First-principles data

crystal, system, functional, remark, ΔE_rxn [eV]
dangling bond of N3≡Ga• type near the SiO2 interface with both polar faces of GaN, "0.7 Å into the GaN from interface 1, the Ga face, (0001), of GaN against SiO2, total charge 0, reaction: among the atoms of Ga-F + H2O, a step that breaks Ga-O, Ga-F and O-H and forms Ga-O, Ga-O and F-H", HISS, one path at one site in one model; an end point may not be fully relaxed; may include a change elsewhere in the stack; not checked against measurements, 1.56
dangling bond of N3≡Ga• type near the SiO2 interface with both polar faces of Al0.25Ga0.75N, "0.6 Å into the Al0.25Ga0.75N from interface 1, the metal face, (0001), of Al0.25Ga0.75N against SiO2, total charge 0, reaction: Ga-F + H2O → Ga-OH + HF", HISS, one path at one site in one model; not checked against measurements, 1.35
SiO2 on pseudomorphic Si0.5Ge0.5(001) with the in-plane lattice constant of Si, "Si dangling bond (backed by two Si and one Ge, a centre of the Pb family) near the interface, 0.9 Å into the Si0.5Ge0.5 from interface 1, total charge 0, reaction: Si-H → bare Si + H in a nearby bond", RPBE, one path at one site in one model; the products have a lower arrangement; the same calculation in HSE06 missed its lab check, 1.78
N dangling bond (backed by three Ga) near the interface of HfO2 on GaN(0001), "1.2 Å into the GaN from interface 2, the N face, (000-1), of GaN against HfO2, total charge +1, reaction: among the atoms of N-H + H on an anion, a step that breaks N-H and O-H and forms N-H and O-H", HISS, one path at one site in one model; not checked against measurements, 0.00
As DB (AsGaIn back-bonded) near Al2O3/In0.5Ga0.5As(001) with As termination, "1.4 Å into the In0.5Ga0.5As from interface 2, the lower As-terminated (001) face of In0.5Ga0.5As against Al2O3, total charge 0, reaction: As-H + H′2 → As-H′ + HH′", RPBE, one path at one site in one model; an end point may not be fully relaxed; the path dips below its start; not checked against measurements, 0.00
"Si dangling-bond defect backed by Ge, O and Si, one each, near the interface of HfO2/SiO2 on Si0.75Ge0.25(001) strained to Si", "0.6 Å into the Si0.75Ge0.25 from interface 1, the upper (001) face of Si0.75Ge0.25 against SiO2, total charge 0, reaction: Si-F → bare Si + F in a nearby bond", HSE06, one path at one site in one model; not checked against measurements, 2.31
N vacancy close to the GaN(0001)/Al2SiO5 interface, "4.1 Å into the GaN from interface 1, the Ga face, (0001), of GaN against Al2SiO5, total charge +1, reaction: the N vacancy + H2 → 2 H on its cations", HSE06, one path at one site in one model; the H2 is bound to the site; not checked against measurements, -1.75
"unsaturated bond on a Ge atom bonded to three other Ge atoms, close to the interface of GeO2 on Ge(001)", "0.9 Å into the Ge from interface 1, total charge 0, reaction: Ge-H + NH3 → Ge-NH2 + H2", r²SCAN, one path at one site in one model; an end point may not be fully relaxed; not checked against measurements, 0.22
O vacancy near the Al2O3/As-terminated GaAs(001) interface, "2.2 Å into the amorphous Al2O3 from interface 1, the upper As-terminated (001) face of GaAs against Al2O3, total charge +1, reaction: H in the O vacancy → the vacancy + H on a nearby anion", r²SCAN, one path at one site in one model; not checked against measurements, 1.64
vacant O site near the junction of HfO2 with the (001) surface of Si, "6.5 Å into the amorphous HfO2 from interface 1, the upper (001) face of Si against HfO2, total charge +2, reaction: H in the O vacancy + H on a nearby anion → the vacancy + H2", r²SCAN, "one path at one site in one model; the end was held apart, and is no minimum; the H2 is bound to the site; not checked against measurements", 0.96
"V_O near the a-HfO2/a-SiO2 interface, model 2", "1.2 Å into the amorphous SiO2 from interface 1, total charge 0, reaction: Si-Si + HF → Si-F + H-Si", HISS, one path at one site in one model; an end point may not be fully relaxed; may include a change elsewhere in the stack; the reactants have a lower arrangement; the products have a lower arrangement; not checked against measurements, -0.42
ordinary Al–O bond near the interface between the Al2O3 film and the Ge(001) surface, "0.9 Å into the amorphous Al2O3 from interface 1, the upper (001) face of Ge against Al2O3, total charge 0, reaction: Al-O + H2O → Al-OH + H-O", HSE06, one path at one site in one model; an end point may not be fully relaxed; the end is hardly a minimum; the path dips below its start; not checked against measurements, 0.46